formula	space group	system	theory	∫(ρ↑ − ρ↓) dV over the atom's Voronoi cell [electrons]
diamond cubic Si	Fd-3m	Cr_i-C_Si complex, charge 0, spin 2, about Cs symmetry, nucleus: Cr with 1 C at 2.08 Å and 8 Si at 2.39 to 2.95 Å, part of the defect and with the most spin	r²SCAN on HSE06 geometries	3.469
4H-CSi	-	V_Si-V_C complex, 4H polytype, charge -3, spin 1/2, on the hexagonal site of C and the quasi-cubic site of Si, about Cs symmetry, nucleus: Si with 3 C at 1.90 to 1.95 Å, 3.06 Å from the atom with the most spin, mean of 2 alike	PBEsol on HSE06 geometries	0.097